Simulation summary

Formula  Case  Theory  Remark  Reaction energy for chemisorption from the gas, with reaction at the surface (negative = exothermic) [eV]
SiHMe3 adsorbed on bare Ru(0001)  coverage 0.99 per nm², reacted: split into SiC3H9 (on Ru) and H (on Ru), 1 Si-H bond opened  r²SCAN+rVV10  this method missed its lab check; other products may be lower  -2.14
HCl on the fluorinated (111) surface of bixbyite In<sub>2</sub>O<sub>3</sub> carrying 3.4 bridging F atoms per nm²  coverage 0.56 per nm², reacted: split into Cl (on In) and H (on O), 1 Cl-H bond opened  rev-vdW-DF2//r²SCAN+rVV10  not checked against measurements; other products may be lower  -1.50
BuPO3H2 adsorbed on amorphous HfO2 with 6.7 OH per nm²  coverage 0.42 per nm², reacted: split into C4H10PO3 (on Hf) and H (on O), 1 O-H bond opened  rev-vdW-DF2//r²SCAN+rVV10  not checked against measurements; one small patch, and a learned potential made the glass; other products may be lower  -2.37
SOCl<sub>2</sub> on low-cristobalite SiO<sub>2</sub>(101) with OSiMe3 and OH densities of 2.4 and 2.4 per nm², respectively  coverage 0.61 per nm², reacted: CH3SOCl2 (with CH3 from the surface, on Si)  RPBE-D3//r²SCAN+rVV10  not checked against measurements; one of several forms of this termination; other products may be lower  -0.49
HCOOH/monoclinic ZrO<sub>2</sub>(-111) adsorption system, bare surface  coverage 0.75 per nm², reacted: split into CHO2 (on Zr) and H (on O), 1 O-H bond opened  RPBE-D3//r²SCAN+rVV10  other products may be lower  -2.11
Hf(MeCp)2Me(OMe) adsorbed on bare W(110)  coverage 0.67 per nm², reacted: split into HfC13H17O (on W) and CH3 (on W), 1 Hf-C bond opened  rev-vdW-DF2  the same calculation in r2SCAN+rVV10 missed its lab check; other products may be lower  -2.59
SiH<sub>3</sub>(NiPr<sub>2</sub>) on mono-Cl-terminated Ge(100)-(2×1), both dimer atoms carrying one Cl each  coverage 0.78 per nm², reacted: split into SiC6H16NCl (with Cl from the surface, unbound) and H (on Ge), 1 Si-H bond opened  r²SCAN+rVV10  not checked against measurements; other products may be lower  -1.02
OH adsorbed on diamond(100)-(2×1), with one H on each dimer atom  coverage 0.99 per nm², reacted: OH2 (with H from the surface, unbound)  HSE06-D3//r²SCAN+rVV10  not checked against measurements  -0.95